non-crystalline Ga₂O₃, Ga atom (bonded to 5 O; to 4 O without the defect; 3.90 Å from the defect) at an O vacancy (charge 0; the missing O was bonded to 3 Ga; nearest metals Ga at 1.6 Å, Ga at 1.6 Å, Ga at 1.9 Å, Ga at 3.4 Å and Ga at 3.5 Å) by DFT-r2SCAN (remark: such values missed their lab check; a learned potential made the glass; the sign means little, as η is near 1) -> ⁷¹Ga C_Q 20.5 MHz, EFG asymmetry parameter η 0.95
ordered Hf₀.₅Zr₀.₅O₂ [Cmmm], fluorine interstitial by r2SCAN with HSE06 band edges (remark: a lower state may be missing) -> lowest stable charge state -1 e
Na–Cr pair (neutral atoms, isolated), b = 0 trajectory on the lowest electronic state found, as a function of relative translational energy by scalar-relativistic r2SCAN (remark: not checked against measurements) -> minimum internuclear distance at a collision energy of 1 eV 2.006 Å, minimum internuclear distance at a collision energy of 3 eV 1.742 Å, minimum internuclear distance at a collision energy of 10 eV 1.419 Å, minimum internuclear distance at a collision energy of 30 eV 1.153 Å, minimum internuclear distance at a collision energy of 100 eV 0.865 Å, minimum internuclear distance at a collision energy of 300 eV 0.609 Å
gas-phase dissociative electron attachment e⁻ + GeMe3(NHMe) → GeMe3⁻ + NHMe by PBE0-D3(BJ)//ωB97X-D3(BJ) (remark: not checked against measurements) -> thermodynamic threshold (T = 0 K) 2.24 eV
amorphous InGaZnO4 with 6.9 OH per nm², reaction O-Ta(NMe2)4* + H2O → O-Ta(NMe2)3(OH)* + HNMe2 (co-reactant's ligand exchange; following O-H* + Ta(NMe2)5 → O-Ta(NMe2)4* + HNMe2; the grafted Ta is bonded to two O of the surface), 1.16 nm² cell by transition-state theory on r2SCAN+rVV10 (remark: this method missed its lab check on barriers; a higher saddle may lie on the way; a lower path may exist; one patch of a glass that a learned potential made; the barrier may be largely the molecule's release from another site) -> log10(k/s⁻¹) from the adsorbed state at 300 °C 1.4, log10(k/s⁻¹) from the adsorbed state at 400 °C 3.1
pseudomorphic Pt on Ag(100) by DFT-PBEsol (remark: the same calculation in r2SCAN+rVV10 missed its lab check on wetting; the program warned about an electronic state) -> energy released per atom on forming the first monolayer from free gas-phase atoms (positive if exothermic) 5.74 eV
gas-phase reaction TaCl4(NMe2) → TaCl4 + NMe2 by PBE0-D3(BJ) -> d(Ta-N) to the leaving ligand in the reactant 1.899 Å, total Wiberg-Mayer bond index to the leaving ligand 1.25, inverse compliance constant of the breaking bond 458 N/m, Q_Bader(L), L = leaving ligand, reactant geometry -0.30 e, electronic dissociation energy with fragments kept at their geometries in the reactant 428 kJ/mol
reaction Ti(N(CH3)2)2Cl2(g) + 3 SiH2Cl2(g) → TiSi2(s) + 2 CH3NCH2(g) + SiCl2(g) + H2(g) + 6 HCl(g) by CCSD(T) with measured sublimation enthalpies and rev-vdW-DF2's formation energy of the solid -> heat of reaction at 298 K (ΔH) 8.06 eV
aqueous cleavage of the B-O bond of B(OH)2-OSi(OH)3 (a cluster model of borosilicate glass) by water (helped by F⁻), 3 additional explicit H₂O, etchant at 1 mol L⁻¹, associative reaction path by ωB97M-V/SMD//B3LYP-D4 (remark: this method missed its lab check) -> ΔG_RC relative to isolated reactants (T = 25 °C) 3.9 kJ/mol, Gibbs free energy of the first transition state (B-O bond formation) relative to the separated reactants at 25 °C 25.0 kJ/mol, free-energy difference at 25 °C (first intermediate, an adduct, minus separated reactants) 21.7 kJ/mol, G(TS2) − G(separated reactants) for H transfer at 25 °C 31.5 kJ/mol, G_rel of intermediate 2 (adduct, 25 °C, reference: reactants at infinite separation) 20.7 kJ/mol, Gibbs free energy of TS3 (B-O bond cleavage and H transfer) relative to the separated reactants at 25 °C 41.3 kJ/mol
alpha-Al₂O₃, complex formed by a carbon-on-aluminum substitution and a nitrogen-on-oxygen substitution, charge +1, spin 1/2, about C1 symmetry, nucleus: O with 4 Al at 1.84 to 2.03 Å, 2.79 Å from the atom with the most spin by PBEsol on HSE06 geometries (remark: this charge is never the stable one) -> ¹⁷O A_iso -2.01 MHz, anisotropic part b of the ¹⁷O hyperfine interaction (A∥ = a_iso + 2b) -4.10 MHz, eQV_zz/h at the ¹⁷O nucleus 2.47 MHz, Voronoi spin population of the atom 0.024 electrons
gas-phase dissociative ionization e⁻ + RhCp(C2H4) → RhCp⁺ + C2H4 + 2 e⁻ by r2SCAN-D4//ωB97X-D3(BJ) (remark: not checked against measurements) -> thermodynamic threshold (T = 0 K) 8.55 eV
gas-phase dissociative ionization e⁻ + In(tBu)3 → In(tBu)2 + tBu⁺ + 2 e⁻ by B2GP-PLYP-D3(BJ)//ωB97X-D3(BJ) (remark: not checked against measurements) -> thermodynamic threshold (T = 0 K) 8.80 eV
gas-phase reaction YCp2(iPr) → YCp2 + iPr by a collision-limit estimate on ωB97M-V//PBE0-D3(BJ) (remark: not checked against measurements) -> log10 of the upper limit to the high-pressure-limit rate constant (s⁻¹) at 200 °C -9.0, log10 of the upper limit to the high-pressure-limit rate constant (s⁻¹) at 300 °C -4.0, log10 of the upper limit to the high-pressure-limit rate constant (s⁻¹) at 400 °C -0.4
rutile SnO₂, complex formed by an oxygen vacancy and a tin vacancy, -1 charge state, S = 1/2, symmetry close to C1 by PBEsol on HSE06 geometries -> total net spin on oxygen atoms 1.02 electrons, total net spin on tin atoms -0.02 electrons
N on O's site in amorphous In-Ga-Zn oxide (In:Ga:Zn = 1:3:2), at an O site originally bonded to Ga at 1.86 Å, Ga at 1.89 Å, In at 2.19 Å, Fermi level at the conduction band minimum, against ½N2 and ½O2 by DFT-r2SCAN (remark: a learned potential made the glass; not checked against measurements, and a related check on crystals missed; one site in one model; includes a lasting rearrangement of the glass) -> energy of formation for charge state +1 5.75 eV
AlHF adsorbed on Al-terminated Al3Ti(110) by rev-vdW-DF2 -> total net Bader charge summed over the adsorbate atoms -0.59 e, work-function difference between the surface with and without the adsorbate, one adsorbate per 1.4 nm² 0.20 eV, top harmonic vibrational frequency of the adsorbed species 1836 cm-1
monoclinic HfO₂, complex formed by a nitrogen-on-oxygen substitution and a silicon-on-hafnium substitution, charge +2, spin 1/2, on the O site with 3 Hf at a mean 2.08 Å, about C1 symmetry, nucleus: Si with 4 O at 1.71 to 1.78 Å and 1 N at 1.82 Å, part of the defect, 1.82 Å from the atom with the most spin by DD-PBE0 on HSE06 geometries -> Voronoi spin population of the atom -0.002 electrons
the reaction cyclo[CH(SiI2)CHCHCHCH]* → (Cp)* + SiI2* on Si-terminated NbSi2(10-12) by harmonic transition-state theory on RPBE//rev-vdW-DF2 (remark: the surface itself rearranges; further bonds break past the saddle) -> log10 of the site-normalized backward rate constant in s⁻¹ at unit coverages, 300 °C 4.3
wurtzite GaN with La on 33.3% of the cation sites, (0001) film at -3% biaxial strain, one quasi-random Ga32La16N48 cell, single domain by r2SCAN+rVV10 (remark: not checked against measurements) -> stiffness tensor element c11 199 GPa, stiffness tensor element c12 116 GPa, stiffness tensor element c13 98 GPa, stiffness tensor element c33 191 GPa, stiffness tensor element c44 29 GPa
reaction Co(CO)3(NO)(g) + Si2H6(g) → CoSi2(s) + 3 CO(g) + 1/2 H2(g) + NH3(g) + H2O(g) by ωB97M(2) with measured sublimation enthalpies and rev-vdW-DF2's formation energy of the solid (remark: the same calculation in ωB97M-V missed its lab check) -> heat of reaction at 298 K (ΔH) -1.64 eV
an isolated pair of neutral C and Y atoms, lowest electronic state found by scalar-relativistic r2SCAN -> highest occupied molecular orbital energy at a separation of 0.125 Å -4.37 eV, highest occupied molecular orbital energy at a separation of 0.15 Å -4.38 eV, highest occupied molecular orbital energy at a separation of 0.2 Å -4.43 eV, highest occupied molecular orbital energy at a separation of 0.25 Å -4.33 eV, highest occupied molecular orbital energy at a separation of 0.3 Å -4.17 eV, highest occupied molecular orbital energy at a separation of 0.35 Å -4.00 eV
diamond cubic Si [Fd-3m], carbon interstitial, charge 0, C2v symmetry, local vibrational mode: the highest of 2 by DFT-r2SCAN -> kinetic energy distribution (KED) fraction for the C atom in the defect 0.81, fraction of the mode's kinetic energy on a Si atom 1.81 Å from the defect's C atom (larger fraction of 2 such atoms) 0.09, kinetic energy fraction of the mode localized on the smaller contributor of the 2 Si neighbors at 1.81 Å from the defect C 0.07, fraction of the mode's kinetic energy on a Si atom 1.73 Å from the defect's C atom 0.03, displacement angle θ relative to ⟨110⟩ (defect C) 18 deg
Cu [Fm-3m], diffusion of interstitial carbon, highest saddle point along the three-dimensional migration path, C with 6 Cu in its first coordination shell by DFT-r2SCAN -> nearest C–Cu separation 1.78 Å, separation of the carbon atom from the closest ideal C-neighboring copper lattice site 1.27 Å, carbon hopping distance 2.53 Å
decomposition of adsorbed Al(Me-amd)(C₂H₅)₂ to surface-bound Al(Me-amd)(C₂H₅) and C₂H₅ fragments over Al/Sc-terminated Al₃Sc(111), Me-amd: N,N'-dimethylacetamidinate by RPBE//rev-vdW-DF2 (remark: this method puts whole depositions too far uphill) -> reaction energy with each species adsorbed separately -0.44 eV